DFT results

[optB88-vdW] Ga2Cd4AgIr (#160): V/N = 20.6 Å³ per atom
[revPBE] BiAs (#160): E_f = -0.03 eV atom⁻¹
[PET-MAD-S 1.6 (machine-learned potential)] Hf2ZrSr3O9 (#123), +1.5% biaxial strain in the (001) plane: V/N = 14.4 Å³ per atom
[DFT-PBEsol] WZrSi4 (#22): average DOS within approximately ±0.2 eV of the Fermi level = 0.305 states/eV per atom